| formula | symmetry | case | functional | result |
|---|---|---|---|---|
| SnGeSi2O8 | Imm2 | biaxially strained by +1.2% in the (100) plane | SevenNet-l3i5 (machine-learned potential) | energy relative to the unstrained cell 4.864 meV/atom; mean in-plane stress, positive in tension 6.651 GPa |
| TaNb2P3 | Cm | -3% strain applied along the [010] axis | DFT (PBEsol) | energy relative to the unstrained cell 12.52 meV/atom; uniaxial stress, positive in tension -8.265 GPa |